Computed values

formula; system; method; remark; result
an isolated pair of neutral V and Tl atoms; lowest electronic state found, the interaction energy over the bare nuclei's repulsion; scalar-relativistic r2SCAN; not checked against measurements; "screening function (0.7 Å apart) 0.0199; screening function (0.8 Å apart) 0.0135; screening function (0.9 Å apart) 0.00943"
isolated system of one neutral tantalum atom and one neutral osmium atom; lowest electronic state found, the interaction energy over the bare nuclei's repulsion; scalar-relativistic r2SCAN; not checked against measurements; screening function (1 Å apart) 0.00336
an isolated pair of neutral Cr and Ba atoms; lowest electronic state found, the interaction energy over the bare nuclei's repulsion; scalar-relativistic r2SCAN; not checked against measurements; "screening function (0.3 Å apart) 0.129; screening function (0.35 Å apart) 0.102; screening function (0.4 Å apart) 0.0818; screening function (0.45 Å apart) 0.0661; screening function (0.5 Å apart) 0.0527; screening function (0.6 Å apart) 0.0341"
isolated system of one neutral fluorine atom and one neutral scandium atom; lowest electronic state found, the interaction energy over the bare nuclei's repulsion; scalar-relativistic r2SCAN; not checked against measurements; screening function (1.5 Å apart) -0.00242
an isolated pair of neutral Se and Te atoms; lowest electronic state found, the interaction energy over the bare nuclei's repulsion; scalar-relativistic r2SCAN; not checked against measurements; "screening function (1.3 Å apart) 0.00302; screening function (1.4 Å apart) 0.00213; screening function (1.5 Å apart) 0.00145; screening function (1.6 Å apart) 0.000929; screening function (1.8 Å apart) 0.000248; screening function (2 Å apart) -0.000111"
isolated system of one neutral aluminum atom and one neutral germanium atom; lowest electronic state found, the interaction energy over the bare nuclei's repulsion; scalar-relativistic r2SCAN; not checked against measurements; "screening function (0.5 Å apart) 0.0691; screening function (0.6 Å apart) 0.0486; screening function (0.7 Å apart) 0.0328; screening function (0.8 Å apart) 0.0221; screening function (0.9 Å apart) 0.0153; screening function (1 Å apart) 0.0109"
isolated system of one neutral silicon atom and one neutral potassium atom; lowest electronic state found, the interaction energy over the bare nuclei's repulsion; scalar-relativistic r2SCAN; not checked against measurements; "screening function (0.15 Å apart) 0.374; screening function (0.2 Å apart) 0.286; screening function (0.25 Å apart) 0.226; screening function (0.3 Å apart) 0.185; screening function (0.35 Å apart) 0.156; screening function (0.4 Å apart) 0.127"
an isolated pair of neutral Zr and Cd atoms; lowest electronic state found, the interaction energy over the bare nuclei's repulsion; scalar-relativistic r2SCAN; not checked against measurements; "screening function (0.3 Å apart) 0.122; screening function (0.35 Å apart) 0.0980; screening function (0.4 Å apart) 0.0777; screening function (0.45 Å apart) 0.0619; screening function (0.5 Å apart) 0.0503; screening function (0.6 Å apart) 0.0347"
isolated system of one neutral rhodium atom and one neutral mercury atom; lowest electronic state found, the interaction energy over the bare nuclei's repulsion; scalar-relativistic r2SCAN; not checked against measurements; "screening function (0.9 Å apart) 0.00789; screening function (1 Å apart) 0.00550; screening function (1.1 Å apart) 0.00390; screening function (1.2 Å apart) 0.00277; screening function (1.3 Å apart) 0.00196; screening function (1.4 Å apart) 0.00138"
isolated system of one neutral bromine atom and one neutral lanthanum atom; lowest electronic state found, the interaction energy over the bare nuclei's repulsion; scalar-relativistic r2SCAN; not checked against measurements; "screening function (0.7 Å apart) 0.0230; screening function (0.8 Å apart) 0.0158; screening function (0.9 Å apart) 0.0113; screening function (1 Å apart) 0.00831"
an isolated pair of neutral Ti and Co atoms; lowest electronic state found, the interaction energy over the bare nuclei's repulsion; scalar-relativistic r2SCAN; "not checked against measurements; r2SCAN's free Ti atom has a configuration that isn't the lowest in CCSD(T); r2SCAN's free Co atom has a configuration that isn't the lowest in CCSD(T)"; "screening function (1.4 Å apart) 0.000236; screening function (1.5 Å apart) -0.000156; screening function (1.6 Å apart) -0.000368"
an isolated pair of neutral He and Ga atoms; lowest electronic state found, the interaction energy over the bare nuclei's repulsion; scalar-relativistic r2SCAN; not checked against measurements; "screening function (0.07 Å apart) 0.596; screening function (0.1 Å apart) 0.500; screening function (0.125 Å apart) 0.437; screening function (0.15 Å apart) 0.383; screening function (0.2 Å apart) 0.294; screening function (0.25 Å apart) 0.226"